Computed values

double perovskite NbAlSr2O6, -1% biaxial strain parallel to (001) | PBEsol | strain energy 2.842 meV atom⁻¹ | mean in-plane normal stress in the tension-positive convention -3.707 GPa
BaHOCl (P63mc) | r²SCAN | theoretical electronic band gap 5.23 eV